ScNbIn [I4mm, No. 107] was studied in PET-OMat-S (machine-learned potential) (remark: without LO-TO splitting), where its highest Γ-point phonon frequency equals 240 cm^-1.